| crystal | symmetry | system | method | remark | result |
|---|---|---|---|---|---|
| Hg₄CdSe₅ | I-4 | - | vdW-DF2 | - | lowest optical phonon at the zone centre (negative if imaginary) 15.09 cm⁻¹ |
| Co₃Cr | Pmmn | - | MACE-MPA-0 (machine-learned potential) | - | bulk modulus 222 GPa |
| InLi₂AsI₆ | R-3 | - | MACE-MPA-0 (machine-learned potential) | without LO-TO splitting | top optical phonon 217 cm-1 |
| Sc2MnCdC | P4/mmm | - | PBEsol+SOC | not the ground state; doubtful | calculated band gap 0.00 eV |
| FeCaOTe | P2₁/m | - | PBEsol+DMFT | - | largest lasting moment of a d shell in the paramagnet 3.768 μB; largest instantaneous moment of a d shell 3.803 μB |
| NpNa₅O₆ | C2/m | under biaxial strain of +0.75% in the (100) plane | DFT-r2SCAN | - | calculated band gap 1.47 eV |
| MnAg₂SiSSe₃ | Cm | - | DFT-HSE06 | - | largest spin moment on one atom 4.449 μB |
| Mo₁₃Nb₃ | Amm2 | - | DFT-r2SCAN | - | calculated band gap 0.00 eV |